{"compound": "amorphous InGaZnO₄ quenched at 3 K/ps", "system": "In atom (with a share of the trapped electrons; neighbours O at 2.06, 2.20, 2.27 and 2.54 Å; nearest metal In at 2.88 Å; 1.86 Å from the defect) at an O vacancy (charge 0; the missing O was bonded to 3 In; nearest metals In at 1.9 Å, In at 2.0 Å, In at 2.1 Å, Zn at 2.9 Å and Ga at 3.4 Å)", "method": "LAK ΔSCF on r2SCAN geometries", "remark": "not checked against measurements; a learned potential made the glass", "In 3d core-level binding energy shift relative to the In average in the defect-free film [eV]": -0.17}